Simulation summary

Task: estimate the PBE+D3(BJ) result for cubic Na₃BiSe₃ (P2₁3) (at 1 GPa).
Answer: hole mass (harmonic mean over directions) 1.832 m_e

Q: What does GGA-PBEsol give for trigonal Sn₂HfS₆ (P-3m1) (-2% biaxial strain in the (0001) plane)?
A: The hole mass (harmonic mean over directions) is 0.354 m_e.